First-principles data

Compound  System  Theory  Remark  Result
Ru(CH3C(CH)CHC(CH2)CH3)(EtCp) adsorbed on Ru(10-15)  -  RPBE//rev-vdW-DF2  the same calculation in rev-vdW-DF2 missed its lab check  formation energy w.r.t. Ru(s) + CH₄(g) + H₂(g) 14.09 eV
AlH(CH₃)₂Cl* on Al-terminated Al₃Ta(110)  -  r2SCAN+rVV10//rev-vdW-DF2  the same calculation in rev-vdW-DF2 missed its lab check  formation energy ΔEf with respect to solid aluminum and gaseous CH₄, HCl and H₂ -1.35 eV
OH adsorbed on (CH₃)₃CN-precovered Mo(110) with 1.7 (CH₃)₃CN per nm²  A = 1.75 nm²  optB88-vdW//rev-vdW-DF2  the same calculation in rev-vdW-DF2 missed its lab check on clean surfaces  formation energy referenced to gas-phase H₂O and H₂ -1.46 eV
defect of charge +2 consisting of holes self-trapped as a peroxide in an amorphous oxide of indium, gallium and zinc in the atomic ratio 1:3:2  localized within a few Å of an O site at the valence band maximum, originally coordinated by two Zn (1.89, 1.98 Å) and one In (2.04 Å), Fermi level at the CBM, referenced to the pristine film  HISS  a learned potential made the glass; not checked against measurements, and a related check on crystals missed; one site in one model  formation energy at charge +2 4.52 eV